Simulation summary

r2SCAN predicts that Ca2RuO6 (P42/mnm) (remark: the magnetic order is undecided) has a net magnetic moment of 0.0 μB per atom.
r2SCAN+rVV10 gives orthorhombic ZnTl2Te2 (Ibam) a net magnetic moment of 0.0 μB per atom.
r2SCAN+rVV10 gives tetragonal Pt2Si (diplatinum silicide) (I4/mmm) a net magnetic moment of 0.0 μB per atom.
r2SCAN+rVV10 predicts that monoclinic Al3GaN4 (Cm) has a net magnetic moment of 0.0 μB per atom.